BAs (F-43m) with 6.25% of the B atoms replaced by Cd (2.3×10²¹ cm⁻³), periodic array of neutral dopants, at the undoped r2SCAN lattice, no spin-orbit coupling by TASK on r2SCAN geometries (remark: not checked against measurements; one dopant per cell can't show mixed charge states) => number of free holes contributed by each dopant atom 1